Simulation summary

compound & space group & system & theory & E_form of a 5 nm particle from MLFF-relaxed slabs not re-relaxed in DFT [eV atom⁻¹] \\
\hline
NiAs2O4 & P42/mbc & - & r2SCAN+U, with faces that a learned potential relaxed and DFT didn't & -1.292 \\
MoZrP & P-62m & - & r2SCAN, with faces that a learned potential relaxed and DFT didn't & -0.741 \\
Ca2HfO4 & Pbam & - & r2SCAN+rVV10, with faces that a learned potential relaxed and DFT didn't & -3.441 \\
CuGe2As3 & Cc & - & r2SCAN+rVV10, with faces that a learned potential relaxed and DFT didn't & 0.089 \\
CrCuSr2O3S & P4/nmm & - & r2SCAN+rVV10, with faces that a learned potential relaxed and DFT didn't & -2.222 \\
TlC4N4H2 & C2/c & - & r2SCAN, with faces that a learned potential relaxed and DFT didn't & 0.169 \\
Ag2CdGeTe3Se & Cm & - & r2SCAN+rVV10, with faces that a learned potential relaxed and DFT didn't & -0.102 \\
defect chalcopyrite zinc gallium telluride & - & - & r2SCAN+rVV10, with faces that a learned potential relaxed and DFT didn't & -0.312 \\
Ca2Ni3O8 & C2/m & face: (1 0 0) & r2SCAN, with faces that a learned potential relaxed and DFT didn't & -1.584 \\
In4AsTe3 & I4/mmm & face: (0 0 1) & r2SCAN+rVV10, with faces that a learned potential relaxed and DFT didn't & -0.236 \\
AlIrSc & Pnma & face: (1 0 1) & r2SCAN, with faces that a learned potential relaxed and DFT didn't & -0.784 \\
FeCuO3 & P-1 & - & r2SCAN+U+rVV10, with faces that a learned potential relaxed and DFT didn't & -1.016 \\
B-type gadolinium(III) oxide & - & - & r2SCAN, with faces that a learned potential relaxed and DFT didn't & -3.559 \\
Al3AgAs2Te2 & P-4m2 & - & r2SCAN+rVV10, with faces that a learned potential relaxed and DFT didn't & -0.322 \\
CoTeO4 & P2_1/c & face: (1 0 0) & r2SCAN, with faces that a learned potential relaxed and DFT didn't & -1.015 \\
stannite-type SnHgCu2Te4 & - & face: (0 0 1) & r2SCAN+rVV10, with faces that a learned potential relaxed and DFT didn't & -0.056 \\
BiRbO2 & C2/c & - & r2SCAN, with faces that a learned potential relaxed and DFT didn't & -1.400 \\
perovskite cerium scandate & - & - & r2SCAN, with faces that a learned potential relaxed and DFT didn't & -3.628 \\
AuPtNb6 & Pm-3 & - & r2SCAN, with faces that a learned potential relaxed and DFT didn't & 0.078 \\
Al2Ga4O9 & P-3c1 & face: (0 0 1) & r2SCAN, with faces that a learned potential relaxed and DFT didn't & -2.340 \\
Y4N3 & R-3m & - & r2SCAN, with faces that a learned potential relaxed and DFT didn't & -1.462 \\
Sc3YO6 & Ia-3 & face: (2 1 1) & r2SCAN, with faces that a learned potential relaxed and DFT didn't & -3.692 \\
Ti3P-type Nb3Si & P42/n & - & r2SCAN, with faces that a learned potential relaxed and DFT didn't & -0.120 \\
Mo4Sr5Ba7N16 & P2_1 & - & r2SCAN, with faces that a learned potential relaxed and DFT didn't & -0.975 \\